DFT results

Within HSE06, a 2D sheet of Sb2Te3 is found to have a calculated bandgap energy of 1.04 eV.
Ge was studied in HSE06, where its calculated bandgap energy equals 0.37 eV.